DFT results

1. pristine Ru(0001), O atom (bonded to C, and to 2 Ru of the surface) of intact adsorbed HCHO, coverage = 0.99/nm2: r²SCAN+rVV10 interatomic distance between bonded O and C atoms 1.40 Å, distance from adsorbate O to the bonded surface Ru atom 2.12 Å, height z (z = 0 at the top heavy atom of the adsorbate-free surface) 1.7 Å
2. dried amorphous SiO2, with strained, exposed Si and 1.4 free OH per nm², O atom (in CO; bonded to C) of reacted CO (inserted into a surface Si-O bond), coverage 0.69 per nm²: r²SCAN+rVV10 (remark: one small patch, and a learned potential made the glass; the surface is metastable, as it has a lower form; other products may be lower) interatomic distance between bonded O and C atoms 1.19 Å, height z (z = 0 at the top heavy atom of the adsorbate-free surface) 0.3 Å
3. Mo(110)-(2×1) with 0.5 ML of O in threefold hollow sites, O atom (in C4H10AlO; bonded to C and Al, and to Mo of the surface) of reacted AlMe2(OiPr) (split into C4H10AlO (on Mo and O) and CH3 (on Mo)), coverage = 0.89/nm2: r²SCAN+rVV10 (remark: other products may be lower) interatomic distance between bonded O and C atoms 1.46 Å, interatomic distance between bonded O and Al atoms 1.79 Å, distance from adsorbate O to the bonded surface Mo atom 2.27 Å, height z (z = 0 at the top heavy atom of the adsorbate-free surface) 1.1 Å
4. amorphous HfO2 with 6.7 OH per nm², O atom (bonded to C and Al, and to Hf of the surface) of intact adsorbed AlMe2(OiPr), coverage 0.84 per nm²: r²SCAN+rVV10 (remark: one small patch, and a learned potential made the glass) interatomic distance between bonded O and C atoms 1.43 Å, interatomic distance between bonded O and Al atoms 1.83 Å, distance from adsorbate O to the bonded surface Hf atom 2.23 Å, height z (z = 0 at the top heavy atom of the adsorbate-free surface) -1.4 Å
5. bare, unpassivated (100) TiN, O atom (in C5H2F5O2; bonded to C, and to Ti of the surface; accepting an H bond from O) of reacted hexafluoroacetylacetone (enol) (split into C5H2F5O2 (on Ti) and F (on Ti)), coverage = 0.86/nm2: r²SCAN+rVV10 (remark: other products may be lower) interatomic distance between bonded O and C atoms 1.33 Å, distance from adsorbate O to the bonded surface Ti atom 2.06 Å, H···acceptor distance of the hydrogen bond accepted from O 1.64 Å, height z (z = 0 at the top heavy atom of the adsorbate-free surface) 2.1 Å
6. pristine Rh(111), O atom (bonded to C, and to Rh of the surface; accepting an H bond from O) of intact adsorbed acetylacetone (enol), coverage = 1.01/nm2: r²SCAN+rVV10 interatomic distance between bonded O and C atoms 1.36 Å, distance from adsorbate O to the bonded surface Rh atom 2.05 Å, H···acceptor distance of the hydrogen bond accepted from O 1.62 Å, height z (z = 0 at the top heavy atom of the adsorbate-free surface) 2.0 Å
7. 4H-silicon carbide in No. 186, O_i–O_C complex, 4H polytype, charge state +2, point group Cs: PBEsol at r²SCAN's lattice oxygen–carbon bond distance in the defect center 1.446 Å, mean O–Si bond length (3 bonds, defect O atom nearest to Si) 1.824 Å
8. bare α-Al2O3(0001), O atom (bonded to C) of intact adsorbed CO, coverage 0.73 per nm²: r²SCAN+rVV10 interatomic distance between bonded O and C atoms 1.12 Å, height z (z = 0 at the top heavy atom of the adsorbate-free surface) 3.5 Å
9. adsorbate-free CoSi2(111) cut to expose an intact Si-Co-Si sandwich layer, O atom (bonded to C, and to Si of the surface; accepting an H bond from O) of intact adsorbed hexafluoroacetylacetone (enol), coverage = 0.91/nm2: r²SCAN+rVV10 interatomic distance between bonded O and C atoms 1.41 Å, distance from adsorbate O to the bonded surface Si atom 1.71 Å, H···acceptor distance of the hydrogen bond accepted from O 1.90 Å, height z (z = 0 at the top heavy atom of the adsorbate-free surface) 1.7 Å
10. amorphous Si3N4 (NH2: 4.3 nm⁻², NH: 4.3 nm⁻²), O atom (bonded to C and Hf; accepting an H bond from N; one of 3 alike) of intact adsorbed Hf(OMe)4, coverage = 0.86/nm2: r²SCAN+rVV10 (remark: one small patch, and a learned potential made the glass; the surface is metastable, as it has a lower form) interatomic distance between bonded O and C atoms 1.39 Å, interatomic distance between bonded O and Hf atoms 1.98 Å, H···acceptor distance of the hydrogen bond accepted from N 2.14 Å, height z (z = 0 at the top heavy atom of the adsorbate-free surface) 0.9 Å
11. F-covered Si(100)-p(2×1) with all dimers doubly occupied (one F per dimer Si), O atom (in C5H13AlO; bonded to C and Al, and to Si of the surface) of reacted AlMe2(OiPr) (turned into C5H13AlFO (with F from the slab, on Si)), coverage = 0.85/nm2: r²SCAN+rVV10 (remark: other products may be lower) interatomic distance between bonded O and C atoms 1.49 Å, interatomic distance between bonded O and Al atoms 1.96 Å, distance from adsorbate O to the bonded surface Si atom 1.70 Å, height z (z = 0 at the top heavy atom of the adsorbate-free surface) 0.2 Å
12. pristine Ir(111), O atom (in CO; bonded to C; one of 2 alike) of reacted Cr(CO)6 (split into C4CrO4 (on Ir) and 2 × CO (on Ir)), coverage = 0.98/nm2: r²SCAN+rVV10 (remark: other products may be lower) interatomic distance between bonded O and C atoms 1.15 Å, height z (z = 0 at the top heavy atom of the adsorbate-free surface) 3.2 Å